First-principles data

r2SCAN-D4/SMD//B3LYP-D4 gives the aqueous cleavage of the Si-O bond of Si(OH)3-OSi(OH)3 (a cluster model of SiO2) by acid hydrolysis with H3O⁺ (3 further explicit waters, etchant at 1 mol/L, associative path) (remark: this method missed its lab check; probably too high, as the hydronium must stay beside the bond) an overall free-energy barrier ΔG‡ (25 °C, largest climb from the reactants or any earlier minimum) of 83.6 kJ mol⁻¹ and a base-10 logarithm of the per-bond Eyring rate in s⁻¹ at 25 °C and an etchant concentration of 1 mol L⁻¹ of -1.9. LC-ωPBE-D3(BJ)/SMD//B3LYP-D4 gives silicon oxidation by aqueous Cl$_2$ in the cluster approximation (Si-Si bond of SiH(SiH$_3$)$_2$-SiH$_3$) (oxidation in a single elementary step, 1 molar etchant, 3 more waters included explicitly) (remark: this method missed its lab check) an overall free-energy barrier ΔG‡ (25 °C, largest climb from the reactants or any earlier minimum) of 112.3 kJ mol⁻¹ and a base-10 logarithm of the per-bond Eyring rate in s⁻¹ at 25 °C and an etchant concentration of 1 mol L⁻¹ of -6.9. ωB97M-V/SMD//B3LYP-D4 gives the aqueous cleavage of the Zr-O bond of ZrF3-OZr(OH)3 (a cluster model of ZrO2) by HF (3 further explicit waters, etchant at 1 mol/L, an alternative to the lowest path found, a path on which the metal first binds the new group) (remark: this method missed its lab check; the metal has fewer neighbors than in many solids, so may react far more easily than its film; the metal may hold too few waters; ωB97M-V's barriers on metals are below measured ones; forms with a further bridge, which can be much lower, were left out) an overall free-energy barrier ΔG‡ (25 °C, largest climb from the reactants or any earlier minimum) of 67.5 kJ mol⁻¹. PBE0-D3(BJ)/SMD//B3LYP-D4 gives the Si-H cleavage reaction between the OH⁻ anion and SiGe in aqueous media (cluster model: Si(GeH$_3$)$_3$-H) (with 3 extra explicit water molecules and 1 M etchant, via an associative route) (remark: this method missed its lab check) an overall free-energy barrier ΔG‡ (25 °C, largest climb from the reactants or any earlier minimum) of 78.2 kJ mol⁻¹ and a base-10 logarithm of the per-bond Eyring rate in s⁻¹ at 25 °C and an etchant concentration of 1 mol L⁻¹ of -0.9. ωB97M-V/C-PCM//B3LYP-D4 gives the aqueous cleavage of the Si-Si bond of Si(OH)-Si at a corner of a ten-atom cage cut from silicon and capped with H, as on a (111) face (a cluster model of silicon) by HF2⁻ (3 further explicit waters, etchant at 1 mol/L, associative path) (remark: this method missed its lab check) an overall free-energy barrier ΔG‡ (25 °C, largest climb from the reactants or any earlier minimum) of 75.1 kJ mol⁻¹ and a base-10 logarithm of the per-bond Eyring rate in s⁻¹ at 25 °C and an etchant concentration of 1 mol L⁻¹ of -0.4. ωB97M-V/C-PCM//B3LYP-D4 gives the aqueous oxidation of the Ge-H bond of GeH(GeH3)2-H (a cluster model of germanium) by H2O2 (1 further explicit water, etchant at 1 mol/L, one-step oxidation) (remark: this method missed its lab check; B3LYP-D4 and ωB97M-V disagree, so the saddle may be misplaced; probably too high, as this functional overestimates saddles with a long O-O bond; ωB97M-V's barriers for Ge and SiGe are far above those from measured etch rates) an overall free-energy barrier ΔG‡ (25 °C, largest climb from the reactants or any earlier minimum) of 176.8 kJ mol⁻¹ and a base-10 logarithm of the per-bond Eyring rate in s⁻¹ at 25 °C and an etchant concentration of 1 mol L⁻¹ of -18.2. r2SCAN-D4/SMD//B3LYP-D4 gives the aqueous cleavage of the Si-Cl bond of SiCl2(OH)-Cl by HF (3 further explicit waters, etchant at 1 mol/L, associative path) (remark: this method missed its lab check) an overall free-energy barrier ΔG‡ (25 °C, largest climb from the reactants or any earlier minimum) of 41.7 kJ mol⁻¹ and a base-10 logarithm of the per-bond Eyring rate in s⁻¹ at 25 °C and an etchant concentration of 1 mol L⁻¹ of 5.5. ωB97M-V/C-PCM//B3LYP-D4 gives the breaking of the Hf-O bond by HCl(aq) in hafnium silicate modeled as the cluster HfF$_3$-OSi(OH)$_3$ (3 more waters included explicitly, 1 mol dm⁻³ etchant with its components already associated, metal first takes up the new ligand) (remark: this method missed its lab check; the metal has fewer neighbors than in many solids, so may react far more easily than its film; the metal may hold too few waters; ωB97M-V's barriers on metals are below measured ones; forms with a further bridge, which can be much lower, were left out) an overall free-energy barrier ΔG‡ (25 °C, largest climb from the reactants or any earlier minimum) of 32.3 kJ mol⁻¹ and a log10 k (Eyring, per bond, k in s⁻¹, 25 °C, 1 M preassociated etchant) of 7.1. r2SCAN-D4/SMD//B3LYP-D4 predicts that the aqueous cleavage of the Si-H bond of SiH(GeH3)2-H (a cluster model of SiGe) by HF (3 further explicit waters, etchant at 1 mol/L, associative path) (remark: this method missed its lab check) has an overall free-energy barrier ΔG‡ (25 °C, largest climb from the reactants or any earlier minimum) of 72.7 kJ mol⁻¹ and a base-10 logarithm of the per-bond Eyring rate in s⁻¹ at 25 °C and an etchant concentration of 1 mol L⁻¹ of 0.1. LC-ωPBE-D3(BJ)/SMD//B3LYP-D4 gives the aqueous cleavage of the Si-Si bond of SiH3-SiH3 (a cluster model of silicon) by acid hydrolysis with H3O⁺ (3 extra explicit H2O, [etchant] = 1 M, direct route, no adduct) (remark: this method missed its lab check; probably too high, as the hydronium must stay beside the bond) an overall free-energy barrier ΔG‡ (25 °C, largest climb from the reactants or any earlier minimum) of 180.9 kJ mol⁻¹ and a base-10 logarithm of the per-bond Eyring rate in s⁻¹ at 25 °C and an etchant concentration of 1 mol L⁻¹ of -18.9. PBE0-D3(BJ)/SMD//B3LYP-D4 gives the aqueous cleavage of the W-O bond of WO2(OH)-OWO2OH (a cluster model of WO3) by NH2OH (by its O) (3 further explicit waters, etchant at 1 mol/L, an alternative to the lowest path found, a path on which the metal first binds the new group) (remark: this method missed its lab check; the metal has fewer neighbors than in many solids, so may react far more easily than its film; the metal may hold too few waters; ωB97M-V's barriers on metals are below measured ones; forms with a further bridge, which can be much lower, were left out) an overall free-energy barrier ΔG‡ (25 °C, largest climb from the reactants or any earlier minimum) of 55.4 kJ mol⁻¹. PBE0-D3(BJ)/SMD//B3LYP-D4 predicts that the breaking of the Ge-Si bond in a cluster model of SiGe, GeH(SiH$_3$)F-SiH$_3$, on reaction with HF$_2$⁻ in the aqueous phase (with 3 extra explicit water molecules and 1 M etchant, via an associative route) (remark: this method missed its lab check; rough, as its top isn't a saddle; ωB97M-V's barriers for Ge and SiGe are far above those from measured etch rates) has an overall free-energy barrier ΔG‡ (25 °C, largest climb from the reactants or any earlier minimum) of 150.8 kJ mol⁻¹ and a base-10 logarithm of the per-bond Eyring rate in s⁻¹ at 25 °C and an etchant concentration of 1 mol L⁻¹ of -13.6. DLPNO-CCSD(T)/CBS//B3LYP-D4 plus ωB97M-V/SMD solvation predicts that the aqueous cleavage of the Si-Si bond of Si(SiH3)2(OH)-SiH3 (a cluster model of silicon) by HF2⁻ (no further explicit waters, etchant at 1 mol/L, associative path) (remark: this method missed its lab check; with so few waters the separated reactants lie too high, so the etchant seems too reactive) has an overall free-energy barrier ΔG‡ (25 °C, largest climb from the reactants or any earlier minimum) of 63.6 kJ mol⁻¹ and a base-10 logarithm of the per-bond Eyring rate in s⁻¹ at 25 °C and an etchant concentration of 1 mol L⁻¹ of 1.6. PBE0-D3(BJ)/SMD//B3LYP-D4 gives the aqueous cleavage of the B-O bond of B(OH)2-OB(OH)2 (a cluster model of B2O3) by acid hydrolysis with H3O⁺ (3 further explicit waters, etchant at 1 mol/L, associative path) (remark: this method missed its lab check; probably too high, as the hydronium must stay beside the bond) an overall free-energy barrier ΔG‡ (25 °C, largest climb from the reactants or any earlier minimum) of 63.1 kJ mol⁻¹ and a base-10 logarithm of the per-bond Eyring rate in s⁻¹ at 25 °C and an etchant concentration of 1 mol L⁻¹ of 1.7. LC-ωPBE-D3(BJ)/SMD//B3LYP-D4 predicts that the wet-etch reaction in which aqueous HF cleaves the Si-O bond of SiF$_3$-OPO(OH)$_2$ (a molecular model of phosphosilicate glass) (3 additional explicit water molecules, 1 M etchant, associative pathway, not the lowest path found) (remark: this method missed its lab check; rough, as a constrained structure stands in for a saddle; a structure keeps a stray imaginary mode) has an overall free-energy barrier ΔG‡ (25 °C, largest climb from the reactants or any earlier minimum) of 38.7 kJ mol⁻¹. DLPNO-CCSD(T)/CBS//B3LYP-D4 plus ωB97M-V/SMD solvation predicts that the aqueous cleavage of the Si-O bond of Si(OH)3-OCH3 (a cluster model of deposited SiO2) by OH⁻ (with 3 extra explicit water molecules and 1 M etchant, via an associative route) (remark: this method missed its lab check) has an overall free-energy barrier ΔG‡ (25 °C, largest climb from the reactants or any earlier minimum) of 51.0 kJ mol⁻¹ and a base-10 logarithm of the per-bond Eyring rate in s⁻¹ at 25 °C and an etchant concentration of 1 mol L⁻¹ of 3.9. PBE0-D3(BJ)/SMD//B3LYP-D4 gives the wet-etch step in which HF in water breaks the Si-O bond of the SiO$_2$ cluster model Si(OSiH$_3$)$_2$(OH)-OSiH$_3$ (with 3 extra explicit water molecules and 1 M etchant, via an associative route) (remark: this method missed its lab check) an overall free-energy barrier ΔG‡ (25 °C, largest climb from the reactants or any earlier minimum) of 63.3 kJ mol⁻¹ and a base-10 logarithm of the per-bond Eyring rate in s⁻¹ at 25 °C and an etchant concentration of 1 mol L⁻¹ of 1.7. ωB97M-V/SMD//B3LYP-D4 gives the aqueous cleavage of the Si-C bond of Si(OH)3-CH2SiH3 (a cluster model of SiC or SiCO) by HF2⁻ (3 further explicit waters, etchant at 1 mol/L, associative path) (remark: this method missed its lab check) an overall free-energy barrier ΔG‡ (25 °C, largest climb from the reactants or any earlier minimum) of 142.9 kJ mol⁻¹, a base-10 logarithm of the per-bond Eyring rate in s⁻¹ at 25 °C and an etchant concentration of 1 mol L⁻¹ of -12.2 and a log10 of the bimolecular Eyring rate constant per bond (L mol⁻¹ s⁻¹, 25 °C, dilute limit) of -12.2. LC-ωPBE-D3(BJ)/SMD//B3LYP-D4 gives the aqueous cleavage of the Si-O bond of C6H18O3Si3 (SMILES C[Si]1(C)O[Si](C)(C)[O:2][Si:1](C)(C)O1, between its mapped atoms) by acid hydrolysis with H3O⁺ (with 3 extra explicit water molecules and 1 M etchant, via an associative route) (remark: this method missed its lab check; probably too high, as the hydronium must stay beside the bond) an overall free-energy barrier ΔG‡ (25 °C, largest climb from the reactants or any earlier minimum) of 93.2 kJ mol⁻¹ and a base-10 logarithm of the per-bond Eyring rate in s⁻¹ at 25 °C and an etchant concentration of 1 mol L⁻¹ of -3.5. PBE0-D3(BJ)/SMD//B3LYP-D4 gives the H$_3$PO$_4$-assisted Si(NHSiH$_3$)F$_2$-NHSiH$_3$ + H2O reaction (aqueous Si–N cleavage, silicon nitride cluster model) (3 additional explicit water molecules, 1 M etchant, associative pathway, not the lowest path found) (remark: this method missed its lab check; ωB97M-V's Si-N barriers are far below those from measured etch rates) an overall free-energy barrier ΔG‡ (25 °C, largest climb from the reactants or any earlier minimum) of 63.4 kJ mol⁻¹. ωB97M-V/SMD//B3LYP-D4 gives the wet-etch step in which H$_3$PO$_4$ in water breaks the Si-O bond of the SiO$_2$ cluster model Si(OSiH$_3$)$_2$F-OSiH$_3$ (with 3 extra explicit water molecules and 1 M etchant, via an associative route) (remark: this method missed its lab check) an overall free-energy barrier ΔG‡ (25 °C, largest climb from the reactants or any earlier minimum) of 57.1 kJ mol⁻¹, a base-10 logarithm of the per-bond Eyring rate in s⁻¹ at 25 °C and an etchant concentration of 1 mol L⁻¹ of 2.8 and a log10 of the bimolecular Eyring rate constant per bond (L mol⁻¹ s⁻¹, 25 °C, dilute limit) of 2.8. LC-ωPBE-D3(BJ)/SMD//B3LYP-D4 predicts that Si–N bond cleavage by HF together with H$_3$O⁺ in the silicon nitride cluster model Si(NH$_2$)$_3$-N(SiH$_3$)$_2$ in aqueous solution (3 additional explicit water molecules, 1 M preassociated etchant, associative pathway) (remark: this method missed its lab check; probably overstates the barrier, as another protonated group would leave first; ωB97M-V's Si-N barriers are far below those from measured etch rates) has an overall free-energy barrier ΔG‡ (25 °C, largest climb from the reactants or any earlier minimum) of 76.0 kJ mol⁻¹ and a log10 k (Eyring, per bond, k in s⁻¹, 25 °C, 1 M preassociated etchant) of -0.5. r2SCAN-D4/SMD//B3LYP-D4 gives Si–Si bond rupture in aqueous medium with F⁻ as the etching species (silicon represented by the cluster Si(SiH$_3$)(OH)F–SiH$_3$) (3 additional explicit water molecules, 1 M etchant, associative pathway, not the lowest path found) (remark: this method missed its lab check) an overall free-energy barrier ΔG‡ (25 °C, largest climb from the reactants or any earlier minimum) of 46.6 kJ mol⁻¹. r2SCAN-D4/SMD//B3LYP-D4 predicts that the wet-etch step in which HBr in water breaks the In-N bond of the InN cluster model InCl$_2$(H$_2$O)-NH$_2$ (3 more waters included explicitly, 1 mol dm⁻³ etchant with its components already associated, metal first takes up the new ligand) (remark: this method missed its lab check; the metal has fewer neighbors than in many solids, so may react far more easily than its film; the metal may hold too few waters; ωB97M-V's barriers on metals are below measured ones) has an overall free-energy barrier ΔG‡ (25 °C, largest climb from the reactants or any earlier minimum) of 51.0 kJ mol⁻¹ and a log10 k (Eyring, per bond, k in s⁻¹, 25 °C, 1 M preassociated etchant) of 3.9.